DFT results

Formula & Space group & System & Functional & Remark & Result \\
\hline
tetragonal PdSrF₄ & No. 140 & T = 300 K & r²SCAN & - & lattice thermal conductivity along the a axis 4.9 W/m·K; b-direction phonon thermal conductivity kph 4.9 W/m·K; c-axis lattice thermal conductivity 6.4 W/m·K \\
cubic copper(I) tetracyanoborate & No. 215 & holes & HSE06+SOC & The holes are so heavy that they may hop rather than move in bands, which the calculation assumes & Seebeck coefficient (1e+18 cm⁻³ doping, 600 K) 864 μV K⁻¹; Seebeck coefficient (1e+19 cm⁻³ doping, 600 K) 665 μV K⁻¹; Seebeck coefficient (1e+20 cm⁻³ doping, 600 K) 467 μV K⁻¹; Seebeck coefficient (1e+21 cm⁻³ doping, 600 K) 269 μV K⁻¹ \\
triclinic C₄H₁₂BKO₁₂Sr & No. 1 & - & r²SCAN and r²SCAN+rVV10 & signs depend on the cell's orientation & linear EO (Pockels) coefficient r33 -0.82 pm/V; linear EO (Pockels) coefficient r13 -0.67 pm/V; linear EO (Pockels) coefficient r22 0.66 pm/V; linear EO (Pockels) coefficient r43 -0.47 pm/V; linear EO (Pockels) coefficient r12 -0.42 pm/V; linear EO (Pockels) coefficient r41 0.39 pm/V \\
hexagonal BABF & No. 190 & - & r²SCAN & - & √⟨u²⟩ per Cartesian component for Ba at 0 K 0.038 Å; √⟨u²⟩ per Cartesian component for Al at 0 K 0.045 Å; √⟨u²⟩ per Cartesian component for B at 0 K 0.052 Å; √⟨u²⟩ per Cartesian component for O at 0 K 0.057 Å; √⟨u²⟩ per Cartesian component for F at 0 K 0.065 Å \\